## Al on Si's site near the interface of SiO2 on the polar faces of 4H-SiC, 1.3 Å into the amorphous SiO2 from interface 2, the C face, (000-1), of 4H-SiC against SiO2, at a site bonded to 1 C + 3 O
TASK results
remark: one site in one model; the same calculation in HSE06 missed its lab check
U_eff (q = 0): 0.69 eV